Ir deposited on Ga₂AsP(110) | r²SCAN with HSE06 band edges (remark: this method failed a lab check: a barrier's change between two contacts on one III–V crystal; this method failed a lab check: a barrier's change between two nitrides or other such compounds on Si or Ge) | electron barrier 1.19 eV | hole barrier 0.61 eV
MoAl₅ deposited on O-terminated diamond(111) | r²SCAN with HSE06 band edges (remark: this method failed its lab check) | electron barrier 3.03 eV | hole barrier 2.27 eV
Fe₃Al₂Si₄(010) (Cmcm) contact on As₂S₃(010) (P2₁/c) | r²SCAN+rVV10 with HSE06 band edges (remark: this method failed a lab check: a barrier's change between two metals on one substrate) | electron barrier 0.77 eV | hole barrier 1.94 eV
CuAu(101) on Ta2O5(110) (B-type pentoxide structure) | r²SCAN+rVV10 with HSE06 band edges | electron barrier 2.25 eV